r²SCAN+rVV10 predicts that the reaction As-As + HF → As-F + H-As of one molecule with one As-As bond in As2Se3 with an amorphous structure (at one 2.57 Å bond picked for a low product, with the attacked As bonded to 2 Se and 1 As, and the leaving As to 2 Se and 1 As at angles of 97° and 98° to the bond, in the product) (remark: a learned potential made the glass) has an interatomic distance between the attacked and leaving arsenic atoms of 3.94 angstrom, a distance between the attacked As and the F of the molecule of 1.84 angstrom, a separation of the migrating hydrogen from the molecule-derived fluorine of 4.39 angstrom and an internuclear distance r from the migrating H to the leaving-group As of 1.53 angstrom.